First-principles data

formula, space group, case, theory, remark, result
bare Cu(111), -, "ordered monolayer of the thiol C6HF5S (R-SH → RS* + ½ H2, R = pentafluorophenyl), 3.04 molecules per nm², 1 per cell", rev-vdW-DF2, this kind of calculation missed its lab check; without the metal adatoms that real thiolates bind; such changes were mostly too negative, change in work function on coating 0.24 eV
Al_Ga with added H near the a-SiO2/a-InGaZnO4 interface, -, 2.6 Å into the a-InGaZnO4 from interface 1, HSE06, one site in one model; not checked against measurements, binding energy (positive if bound) relative to a free H atom (Fermi level at the VBM of amorphous InGaZnO4) 5.67 eV; binding energy (positive if bound) relative to a free H atom (Fermi level at mid-gap of amorphous InGaZnO4) 4.36 eV; binding energy (positive if bound) relative to a free H atom (Fermi level at the CBM of amorphous InGaZnO4) 3.05 eV
non-crystalline In–Ga–Zn oxide with [In]:[Ga]:[Zn] = 3:1:2, -, "O atom (bonded to 1 In and 2 Ga; 2.75 Å from the defect) at an O vacancy holding one H (charge +1; as H on metal; the missing O was bonded to 4 In; nearest metals In at 2.1 Å, In at 2.3 Å, In at 2.3 Å, In at 2.5 Å and Ga at 3.5 Å)", HSE06 on r2SCAN geometries, such values missed their lab check; a learned potential made the glass, quadrupole coupling C_Q of ¹⁷O 5.82 MHz
Ti5Si3 (pentatitanium trisilicide), P6_3/mcm, "Ti vacancy hopping, self-diffusion, element-rich limits from the pure elements or the onset of spontaneous vacancy formation, other compounds neglected", r2SCAN, this method missed its lab check; diffusion in real samples may be far faster, activation energy of diffusion with equilibrium vacancies (Ti-rich) 5.73 eV; activation energy of diffusion with equilibrium vacancies (Si-rich) 4.43 eV
dissociation of adsorbed SiH3Cl into adsorbed SiH2Cl and H on the Ni/Si-terminated NiSi(111) surface, -, -, harmonic transition-state theory on RPBE//rev-vdW-DF2, "the saddle is mainly another motion than the bond's breaking; the reactant is unbound in this method, so this means little", log10 of the forward rate constant in s⁻¹ (200 °C) 8.8; log10 of the forward rate constant in s⁻¹ (300 °C) 9.3; log10 of the forward rate constant in s⁻¹ (400 °C) 9.6
isolated system of one neutral hydrogen atom and one neutral arsenic atom, -, "lowest-energy state found, with respect to the isolated atoms", scalar-relativistic Hartree-Fock, not checked against measurements, interaction energy (0.05 Å apart) 6444.0 eV; interaction energy (0.07 Å apart) 4044.0 eV; interaction energy (0.1 Å apart) 2377.1 eV; interaction energy (0.125 Å apart) 1663.5 eV; interaction energy (0.15 Å apart) 1216.2 eV; interaction energy (0.2 Å apart) 700.1 eV
a shorted capacitor of wurtzite GaN (0001) between N-ended NbN(111) electrodes, -, "8 cation planes thick, rock-salt NbN strained to fit the film, abrupt single-domain model", r2SCAN+rVV10, not checked against measurements, lower principal strain of the electrode to fit the film (positive if tensile) 2.2 %; higher principal strain of the electrode to fit the film (positive if tensile) 2.2 %
gas-phase dissociative electron attachment e⁻ + 4-MeOC6H4NH2 → C6H6NO (SMILES Nc1ccc([O])cc1) + CH3⁻, -, parent molecule: 4-methoxyaniline, r2SCAN-D4//ωB97X-D3(BJ), not checked against measurements, thermochemical threshold energy at 0 K 2.19 eV
glassy HfAl2O5, -, "reaction Al-O + HF → Al-F + H-O of one molecule with one Al-O bond, site-averaged over 3 representative bonds", r2SCAN+rVV10, this method missed its lab check on reaction energies; a learned potential made the glass; the search is unsure in glasses with a metal; many such bonds gave no path; at some sites the attacked bond doesn't fully break, "reaction energy (from the free gas and the empty glass, negative if favourable) -0.35 eV"
an isolated pair of neutral H and Mo atoms, -, "lowest electronic state found, classical scattering by the repulsive part of the potential, by centre-of-mass energy", scalar-relativistic PBE0, not checked against measurements, momentum-transfer cross section (at 100 eV) 1.09 Å²; momentum-transfer cross section (at 300 eV) 0.512 Å²; momentum-transfer cross section (at 1000 eV) 0.172 Å²; momentum-transfer cross section (at 3000 eV) 0.0543 Å²
gas-phase dissociative electron attachment e⁻ + AsH2(SMe) → AsH2 + SMe⁻, -, -, CCSD(T)//ωB97X-D3(BJ), not checked against measurements, thermochemical threshold energy at 0 K 0.61 eV
diamond cubic Si, Fd-3m, "V migration by the interstitial mechanism, path: the lowest for long-range travel, charge +2", HSE06, the same calculation in r2SCAN missed its lab check, migration volume (positive if pressure raises the barrier) 7.6 Å³; slope of the migration barrier with tensile biaxial strain in the (001) plane (minimum over orientations) -64 meV/%; slope of the migration barrier with tensile biaxial strain in the (001) plane (maximum over orientations) -48 meV/%; slope of the migration barrier with tensile strain under uniaxial stress along [110] (minimum over orientations) -47 meV/%; slope of the migration barrier with tensile strain under uniaxial stress along [110] (maximum over orientations) 2 meV/%
"TiN(111) covered by a complete O layer continuing the N sublattice, with H on one third of the O atoms", -, "reaction O-H* + RuO4 → O* and (RuO4·H)*, lateral cell area: 0.93 nm²", r2SCAN+rVV10, -, Bader charge of the reacting H atom at the transition state 0.66 e
Rh (rhodium), Fm-3m, Pt substituting for Rh at an intrinsic stacking fault (ISF) on (111), r2SCAN, not checked against measurements, "segregation energy (on the site nearest the fault plane, negative if bound) 0.030 eV; segregation energy (on the lowest site near the fault, negative if bound) 0.007 eV"
zinc-blende GaSb, F-43m, "C on Sb's site, charge -1, no free-carrier scattering, 1e20 defects/cm³", r2SCAN + T-matrix and Boltzmann transport, this method missed its lab check on dopants that give free carriers; the defect's scattering is probably a little low, lattice thermal conductivity at 200 K 29.7 W/(m K); lattice thermal conductivity at 400 K 16.9 W/(m K); lattice thermal conductivity at 600 K 11.6 W/(m K)
non-crystalline In–Ga–Zn oxide with [In]:[Ga]:[Zn] = 1:2:1, -, "Ga atom (bonded to 4 O; 3.99 Å from the defect) at an O vacancy holding one H (charge -1; as H on metal; the missing O was bonded to 2 In and 1 Ga; nearest metals Ga at 1.6 Å, In at 1.9 Å, In at 2.3 Å, In at 3.2 Å and Zn at 3.3 Å)", LAK on r2SCAN geometries, "such values missed their lab check; a learned potential made the glass; metals trap two of the electrons, and in HSE06 such forms are almost never as stable as charge +1; the sign means little, as η is near 1", quadrupole coupling C_Q of ⁷¹Ga -15.4 MHz
gas-phase reaction Si(OCH3)3(CH2CH2CH3) + Si(O)(OSiH3)2 → Si(OCH3)(OSiH3)2(OSi(OCH3)2(CH2CH2CH3)), -, "second reactant: a molecular model of a silanone, which is an Si=O; surface modeled: silica", ωB97X-D3(BJ), -, Si-O distance (reacting bond in the first reactant) 1.64 Å; Si-O Mayer bond order (reacting bond in the first reactant) 1.21; Hirshfeld charge on the Si in the first reactant 0.51 e
"(2,4-dimethylpentadienyl)(ethylcyclopentadienyl)ruthenium adsorbed on hydroxylated monoclinic HfO2(-111), with 2.3 terminal OH and 2.3 bridging OH per nm²", -, "intact molecule, surface coverage 0.76 nm^-2", RPBE-D3//r2SCAN+rVV10, not checked against measurements, adsorption energy (negative if bound) -1.05 eV
the gas-phase dissociative electron attachment e⁻ + MoOCl(NMe2) → MoOCl⁻ + NMe2, -, -, r2SCAN-D4//ωB97X-D3(BJ), not checked against measurements; a ground state's spin is unsure, thermochemical threshold energy at 0 K 1.99 eV
O site occupied by N in a stack of amorphous Ta2O5 between two TiN(001) contacts, -, "2.1 Å from the terminating plane of the electrode at interface 1, local bonding 2 Ta + 1 Ti, density per area 8.6×10¹³ cm⁻²", LAK, one site in one model; not checked against measurements, formation energy at the electrode's Fermi level (against N2 molecules and O2 molecules) 2.58 eV
bixbyite indium oxide, Ia-3, "As on the O site (AsO), charge +1, atom: In with 4 O at 2.08 to 2.18 Å and 1 As at 2.40 Å, 2.4 Å from the defect", HSE06 ΔSCF on r2SCAN geometries, "such values missed their lab check, which had only other elements", core-level In 3d binding-energy shift (relative to the same site in the perfect crystal) 0.34 eV; core-level In 3d binding-energy shift (relative to the mean over In's sites in the perfect crystal) 0.36 eV
Rh2Sb, Pnma, "r²SCAN meta-GGA geometry, axes labelled c, a, b from longest to shortest", r2SCAN with spin–orbit coupling + Boltzmann transport with a constant mean free path, the same calculation in r2SCAN missed its lab check, ordinary weak-field Hall coefficient at 295 K (negative if electron-like) (field along a) 0.012 ×10⁻¹⁰ m³/C; ordinary weak-field Hall coefficient at 295 K (negative if electron-like) (field along b) 9.80 ×10⁻¹⁰ m³/C; ordinary weak-field Hall coefficient at 295 K (negative if electron-like) (field along c) 3.71 ×10⁻¹⁰ m³/C; ordinary weak-field Hall coefficient at 295 K (negative if electron-like) (averaged over directions) 4.51 ×10⁻¹⁰ m³/C
amorphous InGaZnO4, -, "Zn atom (bonded to 4 O; to 5 O without the defect; 2.16 Å from the defect) at an O vacancy (charge 0; the missing O was bonded to 1 In, 2 Ga and 1 Zn; nearest metals Ga at 1.5 Å, Ga at 1.7 Å, Zn at 2.2 Å, In at 2.4 Å and Ga at 3.5 Å)", LAK on r2SCAN geometries, such values missed their lab check; a learned potential made the glass, quadrupole coupling C_Q of ⁶⁷Zn 32.8 MHz
cubic Y2O3, Ia-3, "interstitial W, with the pure elements as reservoirs", rev-vdW-DF2 with HSE06 band edges, a lower state may be missing; an unsure finite-size correction; not checked against measurements, formation energy with Fermi level in mid gap 4.79 eV; most stable charge with Fermi level in mid gap 3 e
Mn solute at the Σ19(116)[1-10] symmetric tilt GB in bcc Mo, -, solute coverage 1.63 atoms/nm², PBEsol, the same calculation in r2SCAN missed its lab check, segregation energy from its most stable site in bulk Mo (negative if bound) (most stable site) -1.38 eV
non-crystalline In–Ga–Zn oxide with [In]:[Ga]:[Zn] = 2:3:1, -, "O atom (neighbours Ga at 1.84 Å (which has 3 O), Ga at 1.89 Å (4 O), Ga at 2.04 Å (6 O); 2.95 Å from the defect) at an O vacancy holding one H (charge +1; as H on metal; the missing O was bonded to 1 In and 2 Ga; nearest metals Ga at 1.7 Å, In at 2.0 Å, Ga at 2.8 Å, Ga at 2.9 Å and Ga at 3.3 Å)", LAK on r2SCAN geometries, such values missed their lab check; a learned potential made the glass, quadrupole coupling C_Q of ¹⁷O 5.09 MHz; field-gradient asymmetry η 0.29
WSi2 (tungsten disilicide), I4/mmm, "random distribution of interstitial hydrogen, 5.8 defects per 100 lattice sites", PBEsol, -, density of states at the Fermi level 0.19 states/(eV atom)
amorphous SiO2 surface bearing 4.1 OH groups per nm², -, "reaction O-H* + Hf(NMe2)4 → O-Hf(NMe2)3* + HNMe2 (Hf(NMe2)4 = tetrakis(dimethylamido)hafnium) at a full inhibitor layer of pivalic acid (bound by tBuCOOH + OH* → C5H9O2* + H2O; 2.8 per nm²), less one molecule per cell,, lateral cell area: 1.45 nm²", rev-vdW-DF2//r2SCAN+rVV10, "not checked against measurements; from a constrained structure, not a true saddle; one patch of a glass that a learned potential made; the slab has a lower form; the true top may be higher", transition-state energy (relative to the separated reactants) -0.42 eV; activation barrier (from the adsorbed state) 0.42 eV
Si32P4O74 supercell representing PSG with Si/P = 8, -, "reaction Si-O + HCl → Si-Cl + H-O of one molecule with one Si-O bond, scission of a representative 1.62 Å bond, with 4 O around the attacked silicon and 2 Si subtending 141° at the leaving oxygen", r2SCAN on r2SCAN+rVV10 geometries, not checked against measurements; the glass is a bond-switching model, energy of the molecule beside the bond before it reacts (relative to the free gas and the empty glass) 0.39 eV
the gas-phase oxidative addition RhCl(PF3) + CH4 → RhH(CH3)Cl(PF3), -, -, PW6B95-D3(BJ)//ωB97X-D3(BJ), the same calculation in ωB97M-V missed its lab check on activation energies, "activation enthalpy at 298 K (from separated reactants, singlet path) 7.7 kJ/mol"
"W-doped InGaZnO4 (R3m, 25% of Ga sites substituted, 3.1×10²¹ cm⁻³)", -, "crystal with separate Ga and Zn layers, neutral dopants in a periodic supercell, undoped r2SCAN lattice parameters, Cs site symmetry, without SOC", TASK on r2SCAN geometries, "not checked against measurements; another form is close in energy, and other methods may prefer it; one dopant per cell can't show mixed charge states; dopant states pin the Fermi level, so the carrier count is an estimate", number of free electrons per dopant 0.16
the gas-phase dissociative ionization e⁻ + LuH → Lu⁺ + H + 2 e⁻, -, -, CCSD(T)//ωB97X-D3(BJ), not checked against measurements, thermochemical threshold energy at 0 K 8.36 eV